Task: estimate the HSE06 on r2SCAN geometries result for an In atom (bonded to 5 O; 3.66 Å from the defect) at interstitial H (charge +1; as a hydroxyl; nearest metals Ga at 2.5 Å, In at 2.7 Å, Ga at 2.9 Å, In at 3.1 Å and Zn at 3.1 Å) in a-InGaZnO<sub>4</sub> (cooling rate 3 K/ps) (remark: such values missed their lab check, which had only other elements; a learned potential made the glass).
Answer: ¹¹⁵In quadrupolar coupling constant C_Q 400 MHz

Q: What does LAK on r2SCAN geometries give for an In atom (bonded to 6 O; to 5 O without the defect; 3.44 Å from the defect) at an O vacancy holding two H (charge +2; as one H on metal and a hydroxyl; the missing O was bonded to 3 In; nearest metals In at 2.2 Å, In at 2.3 Å, In at 2.4 Å, In at 3.2 Å and In at 3.2 Å) in a-In<sub>2</sub>O<sub>3</sub> (remark: such values missed their lab check, which had only other elements; a learned potential made the glass)?
A: The ¹¹⁵In quadrupolar coupling constant C_Q is -322 MHz.

Q: What does LAK on r2SCAN geometries give for an In atom (bonded to 5 O; to 6 O without the defect; 1.80 Å from the defect) at an O vacancy with one H 3.7 Å away (charge -1; as H on metal; the missing O was bonded to 1 In and 2 Zn; the metals nearest to the vacant site are Zn at 1.7 Å, In at 1.8 Å, Zn at 1.8 Å, Zn at 3.0 Å and In at 3.4 Å) in amorphous In-Zn-O with In:Zn = 2:1 (remark: such values missed their lab check, which had only other elements; a learned potential made the glass; it may ionize in a larger cell; metals trap two of the electrons, and in HSE06 such forms are almost never as stable as charge +1)?
A: The ¹¹⁵In quadrupolar coupling constant C_Q is 176 MHz.

Task: estimate the r2SCAN with semicore states result for an In atom (bonded to 5 O at 2.09 to 2.23 Å) in amorphous In-Ga-Zn oxide (In:Ga:Zn = 3:1:1) (defect-free, quenched sample 5) (remark: such values missed their lab check, which had only other elements; a learned potential made the glass).
Answer: ¹¹⁵In quadrupolar coupling constant C_Q -228 MHz

Q: What does LAK on r2SCAN geometries give for an In atom (bonded to 5 O; to 6 O without the defect; 2.18 Å from the defect) at an O vacancy (charge 0; the missing O was bonded to 3 In and 1 Zn; nearest metals In at 2.2 Å, In at 2.3 Å, Zn at 2.4 Å, Zn at 3.2 Å and Zn at 3.2 Å) in amorphous In-Ga-Zn oxide (In:Ga:Zn = 2:1:3) (remark: such values missed their lab check, which had only other elements; a learned potential made the glass; it may ionize in a larger cell; includes a lasting rearrangement of the glass)?
A: The ¹¹⁵In quadrupolar coupling constant C_Q is 182 MHz.

Task: estimate the LAK on r2SCAN geometries result for an In atom (bonded to 5 O at 2.02 to 2.27 Å) in amorphous In-Ga-Zn-O (In:Ga:Zn = 10:1:1) (quenched, defect-free, sample ID 6) (remark: such values missed their lab check, which had only other elements; a learned potential made the glass).
Answer: ¹¹⁵In quadrupolar coupling constant C_Q -105 MHz

Q: What does LAK on r2SCAN geometries give for an In atom (bonded to 6 O at 2.13 to 2.37 Å) in amorphous In-Ga-Zn-O (In:Ga:Zn = 2:1:2) (quenched, defect-free, sample ID 7) (remark: such values missed their lab check, which had only other elements; a learned potential made the glass)?
A: The ¹¹⁵In quadrupolar coupling constant C_Q is 147 MHz.

Task: estimate the LAK on r2SCAN geometries result for an In atom (bonded to 7 O; 2.95 Å from the defect) at interstitial H (charge -1; as H on metal; nearest metals Ga at 1.5 Å, Ga at 1.9 Å, Ga at 2.8 Å, In at 3.0 Å and Ga at 3.1 Å) in amorphous In-Ga-O with In:Ga = 1:2 (remark: such values missed their lab check, which had only other elements; a learned potential made the glass; usually not the lowest form at this charge).
Answer: ¹¹⁵In quadrupolar coupling constant C_Q -88 MHz

Task: estimate the r2SCAN with semicore states result for an In atom (bonded to 6 O at 2.09 to 2.30 Å) in amorphous In-Ga-Zn-O (In:Ga:Zn = 2:3:1) (quenched, defect-free, sample ID 8) (remark: such values missed their lab check, which had only other elements; a learned potential made the glass).
Answer: ¹¹⁵In quadrupolar coupling constant C_Q -290 MHz

Q: What does r2SCAN with semicore states give for an In atom (bonded to 6 O at 2.10 to 2.25 Å) in amorphous In-Ga-O with In:Ga = 1:1 (quenched, defect-free, sample ID 7) (remark: such values missed their lab check, which had only other elements; a learned potential made the glass)?
A: The ¹¹⁵In quadrupolar coupling constant C_Q is 66 MHz.

Q: What does HSE06 on r2SCAN geometries give for an In atom (bonded to 4 O; to 5 O without the defect; 2.63 Å from the defect) at interstitial H (charge -1; as H on metal; nearest metals Zn at 1.7 Å, Zn at 1.7 Å, Zn at 2.6 Å, In at 2.6 Å and In at 3.3 Å) in amorphous In-Zn-O with In:Zn = 1:5 (remark: such values missed their lab check, which had only other elements; a learned potential made the glass; usually not the lowest form at this charge; the sign means little, as η is near 1)?
A: The ¹¹⁵In quadrupolar coupling constant C_Q is 154 MHz.

Task: estimate the r2SCAN with semicore states result for an In atom (bonded to 5 O at 2.05 to 2.29 Å) in amorphous In-Zn-O with In:Zn = 5:1 (quenched, defect-free, sample ID 3) (remark: such values missed their lab check, which had only other elements; a learned potential made the glass).
Answer: ¹¹⁵In quadrupolar coupling constant C_Q -173 MHz

Task: estimate the r²SCAN result for an In atom (with a share of the trapped electrons; neighbours O at 2.14, 2.18, 2.19, 2.19 and 2.38 Å; nearest metal In at 2.79 Å; 2.05 Å from the defect) at an O vacancy (charge 0; the missing O was bonded to 4 In; nearest metals In at 2.0 Å, In at 2.1 Å, In at 2.5 Å, In at 2.7 Å and Ga at 3.4 Å) in amorphous In-Ga-Zn-O (In:Ga:Zn = 4:1:1) (remark: such values missed their lab check, which had only other elements; a learned potential made the glass).
Answer: ¹¹⁵In quadrupolar coupling constant C_Q -82 MHz and electric field gradient asymmetry parameter 0.74

Task: estimate the HSE06 on r2SCAN geometries result for an In atom (bonded to 6 O; 2.78 Å from the defect) at an O vacancy (charge +2; the missing O was bonded to 1 In, 2 Ga and 1 Zn; nearest metals In at 2.1 Å, Zn at 2.3 Å, Ga at 2.4 Å, Ga at 2.4 Å and In at 2.8 Å) in amorphous In-Ga-Zn oxide (In:Ga:Zn = 1:3:2) (remark: such values missed their lab check, which had only other elements; a learned potential made the glass).
Answer: ¹¹⁵In quadrupolar coupling constant C_Q 320 MHz

Task: estimate the r²SCAN result for an In atom (bonded to 6 O; 3.46 Å from the defect) at interstitial H (charge +1; as a hydroxyl; nearest metals Ga at 2.4 Å, Ga at 2.5 Å, Ga at 2.6 Å, Ga at 3.0 Å and Ga at 3.4 Å) in amorphous In-Ga-O with In:Ga = 1:5 (remark: such values missed their lab check, which had only other elements; a learned potential made the glass).
Answer: ¹¹⁵In quadrupolar coupling constant C_Q 191 MHz and electric field gradient asymmetry parameter 0.62

Task: estimate the HSE06 on r2SCAN geometries result for an In atom (neighbours O at 2.06, 2.19, 2.22, 2.24 and 2.25 Å; H at 1.84 Å; nearest metal In at 3.02 Å; 1.84 Å from the defect) at an O vacancy holding two H (charge 0; as two H on metals; the missing O was bonded to 2 In and 2 Zn; nearest metals Zn at 1.9 Å, In at 2.4 Å, Zn at 2.6 Å, In at 2.8 Å and Zn at 3.0 Å) in amorphous In-Zn-O with In:Zn = 1:2 (remark: such values missed their lab check, which had only other elements; a learned potential made the glass).
Answer: ¹¹⁵In quadrupolar coupling constant C_Q 166 MHz and electric field gradient asymmetry parameter 0.34

Q: What does LAK on r2SCAN geometries give for an In atom (bonded to 6 O; 3.39 Å from the defect) at an O vacancy holding two H (charge 0; as two H on metals; the missing O was bonded to 3 In and 1 Ga; nearest metals In at 2.1 Å, Ga at 2.2 Å, In at 2.3 Å, In at 2.4 Å and In at 3.3 Å) in amorphous In-Ga-O with In:Ga = 3:1 (remark: such values missed their lab check, which had only other elements; a learned potential made the glass)?
A: The ¹¹⁵In quadrupolar coupling constant C_Q is 117 MHz.

Q: What does HSE06 on r2SCAN geometries give for an In atom (bonded to 5 O; 3.25 Å from the defect) at an O vacancy holding two H (charge +2; as one H on metal and a hydroxyl; the missing O was bonded to 1 In and 2 Zn; nearest metals Zn at 1.9 Å, Zn at 2.0 Å, In at 2.1 Å, In at 3.3 Å and Ga at 3.4 Å) in amorphous In-Ga-Zn-O (In:Ga:Zn = 3:1:2) (remark: such values missed their lab check, which had only other elements; a learned potential made the glass)?
A: The ¹¹⁵In quadrupolar coupling constant C_Q is -190 MHz.

Q: What does LAK on r2SCAN geometries give for an In atom (bonded to 6 O; to 5 O without the defect; 2.96 Å from the defect) at interstitial H (charge -1; as H on metal; nearest metals Ga at 1.6 Å, Ga at 1.8 Å, Ga at 2.8 Å, In at 3.0 Å and Ga at 3.2 Å) in amorphous In-Ga-Zn-O (In:Ga:Zn = 1:2:1) (remark: such values missed their lab check, which had only other elements; a learned potential made the glass; usually not the lowest form at this charge; the sign means little, as η is near 1)?
A: The ¹¹⁵In quadrupolar coupling constant C_Q is -238 MHz.

Task: estimate the r²SCAN result for an In atom (with a share of the trapped electrons; neighbours O at 2.18, 2.22, 2.37, 2.38 and 2.52 Å; nearest metal Ga at 2.72 Å; 3.42 Å from the defect) at an O vacancy holding one H (charge -1; as H on metal; the missing O was bonded to 2 In and 1 Ga; nearest metals Ga at 1.9 Å, In at 2.1 Å, In at 2.3 Å, In at 3.2 Å and Ga at 3.3 Å) in amorphous In-Ga-O with In:Ga = 2:1 (remark: such values missed their lab check, which had only other elements; a learned potential made the glass; metals trap two of the electrons, and in HSE06 such forms are almost never as stable as charge +1).
Answer: ¹¹⁵In quadrupolar coupling constant C_Q -281 MHz and electric field gradient asymmetry parameter 0.63

Q: What does LAK on r2SCAN geometries give for an In atom (bonded to 5 O; 3.19 Å from the defect) at interstitial H (charge -1; as a hydroxyl; nearest metals Ga at 2.3 Å, Zn at 2.6 Å, In at 2.7 Å, Ga at 2.7 Å and Ga at 3.0 Å) in amorphous In-Ga-Zn oxide (In:Ga:Zn = 3:2:1) (remark: such values missed their lab check, which had only other elements; a learned potential made the glass; it may ionize in a larger cell; metals trap two of the electrons, and in HSE06 such forms are almost never as stable as charge +1)?
A: The ¹¹⁵In quadrupolar coupling constant C_Q is -128 MHz.

Task: estimate the LAK on r2SCAN geometries result for an In atom (bonded to 5 O; 3.95 Å from the defect) at interstitial H (charge -1; as H on metal; nearest metals Zn at 1.7 Å, In at 1.9 Å, Zn at 2.2 Å, In at 2.5 Å and Zn at 2.9 Å) in amorphous In-Zn-O with In:Zn = 1:3 (remark: such values missed their lab check, which had only other elements; a learned potential made the glass; usually not the lowest form at this charge).
Answer: ¹¹⁵In quadrupolar coupling constant C_Q 174 MHz

Task: estimate the r²SCAN result for an In atom (bonded to 5 O; to 6 O without the defect; 2.60 Å from the defect) at an O vacancy (charge 0; the missing O was bonded to 3 In and 1 Ga; nearest metals Ga at 1.6 Å, In at 1.8 Å, In at 2.6 Å, In at 2.7 Å and Ga at 3.2 Å) in amorphous In-Ga-Zn-O (In:Ga:Zn = 1:4:1) (remark: such values missed their lab check, which had only other elements; a learned potential made the glass).
Answer: ¹¹⁵In quadrupolar coupling constant C_Q 204 MHz and electric field gradient asymmetry parameter 0.60

Q: What does HSE06 on r2SCAN geometries give for an In atom (with a share of the trapped electrons; neighbours O at 2.11, 2.16, 2.22, 2.34 and 2.42 Å; nearest metal In at 2.90 Å; 2.87 Å from the defect) at interstitial H (charge -1; as a hydroxyl; nearest metals Zn at 2.3 Å, Zn at 2.4 Å, Zn at 2.5 Å, In at 2.9 Å and Zn at 2.9 Å) in amorphous In-Ga-Zn oxide (In:Ga:Zn = 5:1:6) (remark: such values missed their lab check, which had only other elements; a learned potential made the glass; it may ionize in a larger cell; metals trap two of the electrons, and in HSE06 such forms are almost never as stable as charge +1; includes a lasting rearrangement of the glass)?
A: The ¹¹⁵In quadrupolar coupling constant C_Q is 196 MHz and the electric field gradient asymmetry parameter is 0.69.